Calculated properties

HfZrO4 [P21]
functional: r²SCAN
formation enthalpy: -3.75 eV per atom

Ir2LuY [Fm-3m]
functional: r²SCAN
formation enthalpy: -0.93 eV per atom

Ga2LuNi [Cmcm]
functional: r²SCAN
formation enthalpy: -0.68 eV per atom

In2S4Zn [P2_1/m]
functional: r2SCAN+rVV10
formation enthalpy: -0.82 eV per atom

CsLiMoO4 [I-4]
functional: r²SCAN
formation enthalpy: -2.33 eV per atom

BaCuDyTe3 [Cmcm]
functional: r2SCAN+rVV10
formation enthalpy: -1.48 eV per atom

F3InSn [R-3]
functional: optB86b-vdW
formation enthalpy: -2.05 eV per atom

AsCaO6Sb [P312]
functional: r²SCAN
formation enthalpy: -1.99 eV per atom

AgInS4Zr [Imma]
functional: PBEsol
formation enthalpy: -0.91 eV per atom

Ca3Mg4Ge4 [Immm]
functional: r²SCAN
formation enthalpy: -0.58 eV per atom

Gd3O4Br [R-3m]
functional: BEEF-vdW
formation enthalpy: -3.25 eV per atom

Hf2N3Nb [P6_3/mmc]
functional: r²SCAN
formation enthalpy: -1.65 eV per atom